With r2SCAN+rVV10, we obtain for the ligand transfer O* + SO2Cl2 → O-SO2Cl* + Cl*, which hands Cl to a top Al atom (originally bonded to 3 O) on bare α-Al2O3(0001) (1.37 nm² cell) a new Cl–Al bond length in the product of 2.11 Å and a new S–O bond length in the product of 1.50 Å.